Crystal & Theory & d(Hf–Si) of the new bond in the first product [Å] & BO_Mayer(Hf–Si) of the new bond in product 1 & Charge on Hf in the first product from Hirshfeld population analysis [e] & d(Si–N) of the new bond in the second product [Å] & Second-product Mayer bond order for the newly created Si–N bond & q$_{Hirshfeld}$(Si) in product 2 [e] \\
\hline
gas-phase silylation reaction Hf(N(CH$_3$)$_2$)4 + Si$_2$H$_6$ → Hf(N(CH$_3$)$_2$)3(SiH$_3$) + SiH$_3$N(CH$_3$)$_2$ & ωB97X-D3(BJ) & 2.74 & 0.91 & 0.59 & 1.72 & 1.11 & 0.34 \\